{"compound": "Ni3Al4", "space_group": "C2/m", "system": "(001) surface, 9.1 Å film", "method": "DFT-PBEsol", "remark": "doubtful: it includes the strain energy of another functional's geometry", "surface energy [J/m²]": 1.6}
{"compound": "CNTaZr", "space_group": "R3m", "system": "(11-20) slab, thickness t = 8.0 Å", "method": "DFT-PBE", "surface energy [J/m²]": 2.8}
{"compound": "zinc-blende magnesium oxide", "system": "(110) slab, thickness t = 21.2 Å", "method": "revPBE", "remark": "doubtful: it includes the strain energy of another functional's geometry", "surface energy [J/m²]": 1.2, "experiment": "MgO (phase not stated): surface energy 1.2 J/m² (single crystal, effective cleavage initiation energy, approximate mean, precracked and tested at 77 K, double-cantilever beam cleavage)"}
{"compound": "lanthanum yttrium oxide", "space_group": "P-3m1", "system": "(11-20) slab, thickness t = 7.5 Å", "method": "PBE+rVV10L", "remark": "doubtful: it includes the strain energy of another functional's geometry", "surface energy [J/m²]": 1.2}
{"compound": "CdZnSe2", "space_group": "P3m1", "system": "(11-20) surface, 10.3 Å film", "method": "DFT-PBEsol", "surface energy [J/m²]": 0.3}
{"compound": "NbP2Ta", "space_group": "Pc", "system": "(010) slab, thickness t = 9.4 Å", "method": "MACE-MPA-0 (machine-learned potential)", "surface energy [J/m²]": 2.0}
{"compound": "tungsten", "system": "(110) slab, thickness t = 11.2 Å", "method": "DFT-PBE", "remark": "doubtful: it includes the strain energy of another functional's geometry", "surface energy [J/m²]": 3.4, "experiment": "W (Im-3m): mean surface energy 2.8 J/m² (crystal-vapor)"}
{"compound": "Na2CdPb", "space_group": "F-43m", "system": "(110) surface, 10.6 Å film", "method": "DFT-PBEsol", "remark": "doubtful: it includes the strain energy of another functional's geometry", "surface energy [J/m²]": 0.4}
{"compound": "TaTiAl8", "space_group": "P2/m", "system": "(110) surface, 7.6 Å film", "method": "CHGNet 0.3.0 (machine-learned potential)", "surface energy [J/m²]": 0.9}
{"compound": "Al2NiTa", "space_group": "I-4m2", "system": "(100) slab, thickness t = 9.4 Å", "method": "EAM (force field)", "surface energy [J/m²]": 1.3}
{"compound": "alpha-mercury sulfide", "system": "(10-10) slab, thickness t = 4.8 Å", "method": "DFT (LDA)", "remark": "doubtful: it includes the strain energy of another functional's geometry", "surface energy [J/m²]": 0.6}
{"compound": "AlN2Sc", "space_group": "P3m1", "system": "(11-20) slab, thickness t = 8.3 Å", "method": "PET-OMAD-S (machine-learned potential)", "surface energy [J/m²]": 1.5}
{"compound": "CdHgSSe", "space_group": "P3m1", "system": "(11-20) slab, thickness t = 8.4 Å", "method": "PET-MAD-S 1.6 (machine-learned potential)", "surface energy [J/m²]": 0.3}
{"compound": "alpha-nickel(II) sulfide", "system": "(11-20) slab, thickness t = 3.4 Å", "method": "PET-OMAD-S (machine-learned potential)", "surface energy [J/m²]": 0.2}
{"compound": "Cd3S2Se", "space_group": "P3m1", "system": "(11-20) slab, thickness t = 8.5 Å", "method": "DFT-PBE", "surface energy [J/m²]": 0.3}
{"compound": "antifluorite magnesium stannide", "system": "(111) slab, thickness t = 15.7 Å", "method": "DFT-PBEsol", "remark": "doubtful: it includes the strain energy of another functional's geometry", "surface energy [J/m²]": 0.5}
{"compound": "Ge2Si4W3", "space_group": "C2/m", "system": "(010) slab, thickness t = 4.6 Å", "method": "PW91", "remark": "doubtful: it includes the strain energy of another functional's geometry", "surface energy [J/m²]": 2.0}
{"compound": "HfZrN2", "space_group": "P4/mmm", "system": "(110) surface, 4.5 Å film", "method": "DFT (LDA)", "remark": "doubtful: it includes the strain energy of another functional's geometry", "surface energy [J/m²]": 2.0}
{"compound": "Al2O3", "space_group": "Pbcn", "system": "(100) surface, 14.2 Å film", "method": "SevenNet-l3i5+D3(BJ) (machine-learned potential)", "surface energy [J/m²]": 1.8, "experiment": "Al2O3 (phase not stated): mean surface energy 0.905 J/m² (face)"}
{"compound": "manganese antimonide", "space_group": "P6_3/mmc", "system": "(11-20) slab, thickness t = 4.0 Å", "method": "DFT (r2SCAN)", "remark": "doubtful: it includes the strain energy of another functional's geometry", "surface energy [J/m²]": 0.7}
{"compound": "Ga2InP3", "space_group": "P3m1", "system": "(11-20) slab, thickness t = 7.9 Å", "method": "DFT-PBEsol", "surface energy [J/m²]": 0.7}
{"compound": "InAlAsSb", "space_group": "R3m", "system": "(11-20) surface, 8.6 Å film", "method": "DFT-PBEsol", "surface energy [J/m²]": 0.4}
{"compound": "MnTa", "space_group": "Cmmm", "system": "(100) slab, thickness t = 6.4 Å", "method": "DFT-PBE", "surface energy [J/m²]": 2.3}
{"compound": "ClHg2P3", "space_group": "C2/c", "system": "(001) slab, thickness t = 7.5 Å", "method": "DFT-PBEsol", "surface energy [J/m²]": 0.7}
{"compound": "BaCdFSb", "space_group": "P4/nmm", "system": "(100) slab, thickness t = 9.3 Å", "method": "DFT-PBEsol", "remark": "doubtful: it includes the strain energy of another functional's geometry", "surface energy [J/m²]": 0.5}
{"compound": "LaRhSi3", "space_group": "I4mm", "system": "(100) slab, thickness t = 8.5 Å", "method": "DFT (r2SCAN)", "surface energy [J/m²]": 1.2}
{"compound": "Ge6NbTa2", "space_group": "C222", "system": "(001) slab, thickness t = 13.6 Å", "method": "DFT (r2SCAN)", "remark": "doubtful: it includes the strain energy of another functional's geometry", "surface energy [J/m²]": 1.9}
{"compound": "GeO4Si", "space_group": "P-42_1m", "system": "(100) slab, thickness t = 6.5 Å", "method": "DFT-PBEsol", "surface energy [J/m²]": 1.1}
{"compound": "In2GaP3", "space_group": "P3m1", "system": "(11-20) surface, 4.1 Å film", "method": "MACE-MPA-0+D3(BJ) (machine-learned potential)", "surface energy [J/m²]": 0.7}
{"compound": "titanium nitride", "system": "(110) slab, thickness t = 4.5 Å", "method": "PW91", "remark": "doubtful: it includes the strain energy of another functional's geometry", "surface energy [J/m²]": 2.8}
{"compound": "In4AlGaAs6", "space_group": "Cm", "system": "(010) surface, 6.3 Å film", "method": "DFT (r2SCAN)", "surface energy [J/m²]": 0.7}
{"compound": "AsGaIn2N2", "space_group": "Imm2", "system": "(010) slab, thickness t = 3.7 Å", "method": "DFT (r2SCAN)", "remark": "doubtful: it includes the strain energy of another functional's geometry", "surface energy [J/m²]": 0.6}